{"formula": "YSc3Ge8", "sg": "C222", "xc": "r2SCAN+SOC", "remark": "doubtful: it includes the strain energy of another functional's geometry", "YGe₂–ScGe₂ mixing energy (I41/amd endmembers as reference) [meV per atom]": 13.69}